Relaxed structures from a DFT study of Mn on Ga's site at the As core of the perfect 60° dislocation in GaAs (F-43m)

They can include metastable forms and reference structures, such as a clean host or a free molecule. Learned potentials proposed many of the starting structures, and made any amorphous part.

The defect in the dipole's cell (As288Ga287Mn, net moment 4 μB), relaxed in r2SCAN:
576
Lattice="18.9511 -19.7375 -0.8986 22.6495 19.7375 0.508 0 0 16.0337" pbc="T T T"
As 24.826 -0.43 -0.211
As 23.02 -3.706 0.024
Ga 18.333 -2.884 0.007
Ga 25.324 -2.867 0.026
Ga 23.183 -6.169 0.149
As 16.099 -3.754 0.085
As 20.649 -16.862 0.199
Ga 23.027 -16.023 0.197
As 23.191 -13.556 0.232
As 25.608 -10.268 0.236
Ga 20.93 -9.452 0.223
As 20.878 -6.992 0.167
As 27.959 -6.915 0.217
Ga 16.267 -6.196 0.224
As 30.337 -3.431 0.195
Ga 16.127 -16.044 0.261
As 16.282 -13.593 0.319
Ga 25.552 -12.757 0.258
Ga 18.582 -12.742 0.261
As 18.628 -10.286 0.264
Ga 27.952 -9.432 0.285
Ga 30.3 -5.987 0.28
Ga 14.074 -9.49 0.377
As 14.016 -7.072 0.376
Ga 11.665 -3.05 0.402
As 11.156 -0.668 0.399
As 11.785 -10.284 0.502
Ga 32.875 -2.736 0.496
Ga 9.477 -6.365 0.612
As 40.425 -0.442 0.649
As 7.163 -7.047 0.718
As 9.471 -3.981 0.742
As 33.5 -0.316 0.736
Ga 35.911 0.446 0.689
As 36.462 2.867 0.833
Ga 5.16 -2.857 0.873
Ga 8.166 0.334 1.041
Ga 1.196 0.44 1.023
Ga 32.141 3.972 1.006
Ga 34.446 7.048 0.955
As 5.727 -0.444 1.054
As 8.83 2.752 1.141
As 29.905 3.111 1.144
As 32.134 6.36 1.057
Ga 27.564 7.077 1.24
Ga 29.817 10.283 1.159
Ga 11.356 3.463 1.301
As 11.316 6.012 1.272
Ga 13.652 6.93 1.344
As 13.657 9.45 1.286
As 27.525 9.496 1.255
Ga 25.332 13.587 1.335
Ga 25.446 3.745 1.418
As 18.406 6.155 1.419
As 25.315 6.189 1.356
Ga 20.713 6.984 1.41
As 20.67 9.444 1.38
Ga 16.002 10.275 1.356
Ga 22.975 10.281 1.351
As 23.027 12.736 1.378
As 16.062 12.762 1.358
Ga 18.423 13.557 1.397
As 25.494 16.039 1.415
As 16.254 2.837 1.488
As 23.211 2.862 1.514
Ga 18.556 3.69 1.508
As 18.618 16.02 1.455
Ga 20.993 16.86 1.457
As 14.45 -0.537 1.618
Ga 16.681 0.388 1.698
Ga 23.613 0.423 1.745
As 21.354 -0.439 1.767
As 28.276 -0.355 1.783
As 19.523 -3.716 2.031
Ga 21.796 -2.88 1.996
As 26.609 -3.652 2.073
Ga 14.934 -2.94 2.076
Ga 28.952 -2.767 2.129
Ga 30.271 0.907 2.071
As 17.206 -16.894 2.249
Ga 19.539 -16.025 2.211
Ga 22.041 -12.732 2.237
As 22.096 -10.267 2.228
Ga 24.424 -9.448 2.229
As 17.425 -7.015 2.227
As 24.392 -6.973 2.168
Ga 19.701 -6.172 2.162
Ga 26.717 -6.132 2.196
As 19.713 -13.567 2.255
Ga 15.188 -12.743 2.336
As 29.118 -10.317 2.308
Ga 17.487 -9.462 2.272
As 31.475 -6.885 2.315
As 15.208 -10.312 2.36
Ga 12.876 -6.283 2.396
As 12.755 -3.871 2.387
Ga 10.642 -9.519 2.533
Ga 33.852 -6.121 2.458
As 34.012 -3.636 2.506
As 10.612 -7.121 2.592
Ga 36.448 -2.863 2.565
Ga 6.074 -6.209 2.746
As 36.967 -0.433 2.679
Ga 39.351 0.414 2.663
As 6.154 -3.778 2.847
Ga 8.458 -3.097 2.787
Ga 32.573 0.733 2.785
Ga 35.466 3.79 2.857
As 35.542 6.212 2.937
As 2.252 -0.418 3.023
Ga 4.625 0.439 3.033
As 33.175 3.087 2.978
As 9.044 -0.727 3.09
As 5.202 2.864 3.096
Ga 7.65 3.623 3.139
Ga 30.999 7.117 3.085
As 30.967 9.517 3.141
Ga 28.762 3.906 3.165
As 7.758 6.116 3.165
As 28.72 6.312 3.226
As 12.666 2.704 3.346
Ga 10.137 6.889 3.255
As 24.113 9.455 3.348
Ga 12.486 10.322 3.27
Ga 26.395 10.305 3.275
As 26.425 12.74 3.323
As 26.599 2.916 3.427
As 14.877 6.123 3.371
As 21.883 6.16 3.419
Ga 17.205 6.967 3.409
Ga 24.162 7.007 3.364
As 17.178 9.444 3.369
Ga 19.507 10.263 3.384
As 19.568 12.728 3.398
Ga 21.897 13.561 3.391
Ga 24.419 16.886 3.43
Ga 13.142 0.237 3.508
As 19.765 2.858 3.537
Ga 14.987 3.637 3.45
Ga 22.039 3.705 3.503
As 22.087 16.018 3.454
Ga 20.154 0.411 3.737
Ga 27.042 0.5 3.732
As 17.892 -0.446 3.752
As 24.822 -0.431 3.79
As 23.023 -3.706 4.027
Ga 18.342 -2.882 4.013
Ga 25.325 -2.867 4.031
As 16.106 -3.752 4.096
As 20.644 -16.862 4.208
Ga 23.022 -16.022 4.203
As 23.189 -13.555 4.24
As 25.607 -10.269 4.243
Ga 20.931 -9.453 4.229
As 20.88 -6.993 4.172
As 27.959 -6.917 4.224
Ga 16.271 -6.197 4.231
Ga 23.184 -6.17 4.155
As 30.338 -3.432 4.204
Ga 16.13 -16.05 4.267
As 16.285 -13.599 4.322
Ga 25.551 -12.76 4.261
Ga 18.584 -12.746 4.268
As 18.63 -10.29 4.269
Ga 27.952 -9.436 4.289
Ga 30.3 -5.988 4.288
Ga 14.079 -9.507 4.377
As 14.026 -7.09 4.371
Ga 11.636 -3.044 4.389
As 11.124 -0.67 4.422
As 11.787 -10.291 4.514
Ga 32.877 -2.736 4.504
Ga 9.474 -6.37 4.627
As 7.161 -7.052 4.727
As 40.415 -0.442 4.66
As 33.504 -0.317 4.745
Ga 35.916 0.445 4.698
As 9.458 -3.987 4.756
As 36.463 2.866 4.841
Ga 5.154 -2.865 4.873
As 5.646 -0.441 5.043
Ga 1.18 0.442 5.034
Ga 32.14 3.97 5.015
Ga 34.447 7.042 4.965
Ga 8.053 0.31 5.051
As 8.802 2.724 5.144
As 32.133 6.357 5.065
As 29.904 3.11 5.151
Ga 27.564 7.075 5.248
Ga 29.816 10.279 5.168
Ga 11.338 3.425 5.305
As 11.313 5.988 5.282
As 13.654 9.443 5.294
As 27.523 9.494 5.263
Ga 25.326 13.584 5.343
Ga 25.447 3.745 5.425
As 18.403 6.151 5.427
As 25.315 6.189 5.364
Ga 13.647 6.92 5.35
Ga 20.71 6.981 5.418
As 20.667 9.442 5.388
Ga 15.999 10.271 5.364
Ga 22.972 10.278 5.359
As 23.023 12.734 5.386
As 16.06 12.759 5.366
Ga 18.42 13.555 5.405
As 25.489 16.035 5.418
As 16.249 2.831 5.497
As 23.212 2.862 5.521
Ga 18.552 3.685 5.517
As 18.613 16.019 5.464
Ga 20.986 16.859 5.468
As 14.413 -0.539 5.667
Ga 16.659 0.378 5.713
As 21.369 -0.439 5.775
As 28.272 -0.356 5.789
Ga 23.623 0.424 5.752
As 19.537 -3.717 6.032
Ga 21.807 -2.88 6.001
As 26.605 -3.654 6.081
Ga 14.945 -2.935 6.089
Ga 28.949 -2.768 6.137
Ga 30.269 0.904 6.074
Ga 19.539 -16.026 6.224
Ga 22.04 -12.733 6.246
As 22.094 -10.268 6.238
Ga 24.423 -9.45 6.237
As 17.43 -7.018 6.231
As 24.39 -6.974 6.176
Ga 19.706 -6.173 6.168
Ga 26.716 -6.133 6.203
As 17.204 -16.89 6.262
As 19.712 -13.567 6.267
Ga 15.192 -12.755 6.339
As 29.118 -10.316 6.313
Ga 17.491 -9.465 6.278
As 31.475 -6.884 6.323
As 12.777 -3.914 6.322
As 15.217 -10.329 6.358
Ga 12.882 -6.321 6.388
Ga 10.641 -9.524 6.545
Ga 33.853 -6.12 6.466
As 34.012 -3.636 6.516
As 10.609 -7.126 6.606
Ga 36.449 -2.862 6.577
As 36.97 -0.433 6.692
Ga 39.354 0.416 6.681
Ga 6.072 -6.212 6.755
As 6.152 -3.782 6.849
Ga 8.447 -3.07 6.799
Ga 32.572 0.731 6.792
Ga 35.465 3.788 6.867
As 35.543 6.209 6.947
As 2.236 -0.417 7.035
Ga 4.596 0.446 7.042
As 33.174 3.085 6.987
As 9.014 -0.707 7.059
As 5.196 2.866 7.103
Ga 7.646 3.628 7.134
Ga 30.998 7.114 7.093
As 30.966 9.513 7.149
Ga 28.762 3.904 7.174
As 7.755 6.119 7.171
As 28.719 6.31 7.234
Ga 10.134 6.893 7.253
Ga 12.486 10.322 7.276
Ga 26.394 10.304 7.284
As 26.422 12.739 7.33
As 12.667 2.689 7.375
As 26.598 2.914 7.435
As 14.877 6.122 7.378
As 21.884 6.162 7.427
Ga 17.207 6.967 7.417
Ga 24.163 7.008 7.372
As 17.178 9.444 7.377
As 24.113 9.455 7.356
Ga 19.507 10.263 7.392
As 19.567 12.728 7.407
Ga 21.896 13.561 7.399
Ga 24.418 16.884 7.436
As 19.769 2.861 7.544
Ga 14.99 3.637 7.462
Ga 22.042 3.707 7.51
As 22.085 16.018 7.462
Ga 13.269 0.259 7.669
Ga 20.169 0.415 7.739
Ga 27.043 0.5 7.742
As 17.911 -0.444 7.752
As 24.824 -0.431 7.801
As 23.018 -3.706 8.04
Ga 18.365 -2.879 8.014
Ga 25.322 -2.868 8.042
As 16.138 -3.754 8.087
As 20.646 -16.862 8.221
Ga 23.024 -16.025 8.215
Ga 20.929 -9.452 8.24
As 20.876 -6.991 8.184
As 27.958 -6.916 8.232
Ga 16.276 -6.202 8.234
Ga 23.181 -6.17 8.165
As 30.336 -3.432 8.212
Ga 16.128 -16.043 8.28
As 16.281 -13.591 8.338
As 23.19 -13.557 8.251
Ga 25.551 -12.76 8.269
Ga 18.582 -12.743 8.278
As 18.626 -10.287 8.281
As 25.607 -10.27 8.252
Ga 27.952 -9.435 8.296
Ga 30.299 -5.988 8.296
Ga 14.09 -9.531 8.374
As 14.043 -7.124 8.357
Ga 11.71 -3.213 8.373
As 11.227 -0.827 8.431
As 11.788 -10.29 8.526
Ga 32.876 -2.736 8.513
Ga 9.472 -6.369 8.645
As 7.159 -7.056 8.735
As 40.426 -0.441 8.678
Ga 35.914 0.445 8.708
As 9.462 -3.984 8.757
As 33.502 -0.316 8.753
Ga 5.154 -2.864 8.871
As 36.463 2.867 8.851
As 5.642 -0.433 9.04
Ga 8.03 0.339 9.007
Ga 32.14 3.969 9.023
Ga 34.445 7.043 8.974
Ga 1.196 0.44 9.061
As 8.802 2.74 9.145
As 32.133 6.357 9.074
As 29.904 3.11 9.161
Ga 29.815 10.276 9.176
Ga 11.335 3.467 9.306
As 11.312 6.012 9.287
Ga 27.563 7.074 9.256
As 13.657 9.45 9.302
As 27.522 9.493 9.271
Ga 25.328 13.586 9.35
Ga 25.446 3.744 9.434
As 18.411 6.161 9.435
As 25.315 6.188 9.372
Ga 13.654 6.93 9.356
Ga 20.717 6.988 9.426
As 20.671 9.447 9.396
Ga 16.003 10.275 9.372
Ga 22.975 10.282 9.368
As 23.024 12.737 9.394
As 16.062 12.762 9.375
Ga 18.423 13.558 9.415
As 25.489 16.038 9.424
As 16.267 2.843 9.506
As 23.212 2.861 9.53
Ga 18.566 3.698 9.524
As 18.618 16.021 9.474
Ga 20.993 16.861 9.48
As 14.52 -0.51 9.731
Ga 16.745 0.399 9.735
As 21.366 -0.438 9.788
As 28.273 -0.356 9.799
Ga 23.621 0.423 9.763
Ga 21.797 -2.88 10.017
As 19.522 -3.715 10.054
As 26.605 -3.654 10.09
Ga 14.97 -2.956 10.068
Ga 28.949 -2.768 10.145
Ga 30.269 0.905 10.086
Ga 19.54 -16.023 10.234
As 22.094 -10.267 10.247
Ga 24.423 -9.449 10.246
As 17.422 -7.013 10.246
As 24.39 -6.974 10.185
Ga 19.699 -6.171 10.18
Ga 26.715 -6.133 10.211
As 17.204 -16.889 10.271
As 19.712 -13.565 10.276
Ga 22.04 -12.733 10.256
As 29.118 -10.309 10.322
Ga 17.484 -9.461 10.29
As 31.475 -6.882 10.331
As 12.854 -3.982 10.319
Ga 15.187 -12.738 10.358
As 15.205 -10.307 10.386
Ga 12.925 -6.357 10.381
Ga 33.854 -6.119 10.475
As 34.013 -3.635 10.524
Ga 10.64 -9.508 10.554
As 10.627 -7.11 10.617
Ga 36.45 -2.862 10.585
As 36.969 -0.432 10.701
Ga 39.353 0.417 10.69
Ga 6.067 -6.219 10.762
As 6.139 -3.789 10.849
Ga 8.442 -3.114 10.822
Ga 32.571 0.732 10.801
Ga 35.465 3.79 10.875
As 11.243 -0.938 11.004
As 8.852 -0.679 11.049
As 33.174 3.086 10.996
As 35.542 6.211 10.956
As 2.277 -0.417 11.058
Ga 4.658 0.44 11.082
As 5.206 2.868 11.118
Ga 7.649 3.629 11.142
Ga 30.999 7.117 11.102
Ga 28.762 3.906 11.183
As 7.758 6.12 11.182
As 28.72 6.312 11.243
As 30.968 9.517 11.158
Ga 10.133 6.903 11.265
Ga 12.488 10.326 11.285
Ga 26.393 10.303 11.292
As 26.419 12.737 11.338
As 12.675 2.811 11.39
As 26.599 2.916 11.444
As 14.891 6.15 11.386
As 21.885 6.163 11.436
Ga 17.22 6.983 11.426
Ga 24.163 7.008 11.381
As 17.185 9.456 11.386
As 24.112 9.455 11.364
Ga 19.514 10.271 11.401
As 19.573 12.734 11.416
Ga 21.903 13.565 11.409
Ga 15.027 3.675 11.472
Ga 22.044 3.708 11.52
As 22.097 16.022 11.473
Ga 24.432 16.888 11.45
Ga 13.193 0.408 11.595
As 19.772 2.861 11.554
As 17.928 -0.445 11.782
As 24.824 -0.431 11.811
Ga 20.18 0.416 11.763
Ga 27.043 0.5 11.751
As 23.019 -3.706 12.049
Ga 18.339 -2.886 12.043
As 16.101 -3.752 12.121
Ga 25.323 -2.867 12.05
As 20.649 -16.861 12.229
Ga 23.028 -16.023 12.227
Ga 20.928 -9.451 12.248
As 20.875 -6.991 12.192
As 27.958 -6.915 12.241
Ga 23.181 -6.17 12.173
As 30.336 -3.431 12.221
Ga 16.127 -16.041 12.288
As 16.281 -13.589 12.347
As 23.191 -13.556 12.26
Ga 25.552 -12.759 12.281
Ga 18.582 -12.741 12.287
As 18.626 -10.285 12.289
As 25.607 -10.269 12.261
Ga 27.951 -9.433 12.306
Ga 16.266 -6.196 12.251
Ga 30.299 -5.987 12.305
Mn 11.731 -3.028 12.29
Ga 14.078 -9.493 12.411
As 14.02 -7.078 12.418
As 11.788 -10.287 12.531
Ga 32.875 -2.736 12.521
Ga 9.478 -6.305 12.642
As 7.174 -7.039 12.74
As 40.429 -0.44 12.683
Ga 35.911 0.446 12.715
As 9.507 -3.921 12.788
As 33.501 -0.316 12.762
Ga 5.185 -2.86 12.889
As 36.463 2.868 12.859
Ga 32.14 3.971 13.032
Ga 34.446 7.046 12.982
As 5.763 -0.436 13.073
Ga 1.202 0.44 13.065
Ga 8.198 0.39 13.125
As 32.134 6.359 13.083
As 8.839 2.791 13.168
As 29.904 3.112 13.169
Ga 29.82 10.29 13.184
As 11.316 6.043 13.303
Ga 27.566 7.08 13.265
As 13.66 9.458 13.312
As 27.528 9.5 13.28
Ga 11.366 3.517 13.357
Ga 25.448 3.747 13.443
As 18.409 6.157 13.444
As 25.317 6.191 13.381
Ga 13.662 6.941 13.37
Ga 20.715 6.986 13.436
As 20.672 9.447 13.405
Ga 16.006 10.28 13.382
Ga 22.977 10.282 13.377
As 23.03 12.739 13.403
As 16.064 12.766 13.384
Ga 18.425 13.56 13.424
Ga 25.335 13.59 13.361
As 25.51 16.044 13.436
As 16.259 2.843 13.516
As 23.214 2.863 13.54
Ga 18.564 3.69 13.534
As 18.62 16.023 13.482
Ga 20.996 16.862 13.487
As 14.402 -0.539 13.627
Ga 16.652 0.387 13.707
As 21.375 -0.439 13.802
As 28.273 -0.355 13.808
Ga 23.628 0.425 13.776
Ga 21.8 -2.881 14.025
As 19.527 -3.718 14.064
As 26.606 -3.653 14.099
Ga 14.883 -2.97 14.1
Ga 30.268 0.906 14.094
Ga 19.539 -16.022 14.24
As 24.39 -6.973 14.193
Ga 19.701 -6.173 14.191
Ga 26.716 -6.133 14.221
Ga 28.95 -2.767 14.154
As 17.204 -16.889 14.277
As 19.712 -13.564 14.283
Ga 22.04 -12.731 14.264
As 22.095 -10.266 14.254
As 29.117 -10.304 14.334
Ga 17.486 -9.46 14.299
Ga 24.423 -9.449 14.255
As 17.424 -7.014 14.254
As 31.476 -6.881 14.341
Ga 15.187 -12.74 14.366
As 15.208 -10.31 14.396
Ga 12.873 -6.251 14.435
As 12.694 -3.854 14.396
Ga 33.854 -6.118 14.484
As 34.013 -3.634 14.532
Ga 10.639 -9.508 14.554
As 10.612 -7.111 14.61
Ga 36.449 -2.861 14.592
As 36.967 -0.432 14.707
Ga 39.349 0.417 14.693
Ga 6.077 -6.208 14.768
Ga 8.449 -3.111 14.808
Ga 32.571 0.733 14.809
As 6.146 -3.775 14.881
Ga 35.465 3.791 14.883
As 33.174 3.087 15.004
As 35.542 6.212 14.964
As 9.09 -0.746 15.093
As 2.289 -0.417 15.054
Ga 4.678 0.432 15.077
As 5.213 2.866 15.125
Ga 30.999 7.119 15.11
Ga 7.654 3.638 15.173
Ga 28.762 3.907 15.191
As 7.76 6.126 15.194
As 30.967 9.52 15.165
As 28.72 6.313 15.252
Ga 10.135 6.911 15.287
Ga 12.488 10.328 15.296
Ga 26.396 10.307 15.3
As 26.428 12.742 15.348
As 12.675 2.721 15.38
As 14.883 6.133 15.397
As 21.884 6.161 15.444
Ga 17.212 6.973 15.435
Ga 24.163 7.008 15.389
As 17.181 9.449 15.394
As 24.115 9.457 15.373
Ga 19.511 10.267 15.409
As 19.572 12.731 15.424
Ga 21.903 13.564 15.417
Ga 13.168 0.252 15.542
As 26.599 2.916 15.453
Ga 14.996 3.649 15.478
Ga 22.041 3.705 15.528
As 22.099 16.021 15.478
Ga 24.436 16.889 15.455
As 19.767 2.859 15.563
As 17.883 -0.447 15.761
Ga 20.148 0.41 15.754
Ga 27.045 0.502 15.762
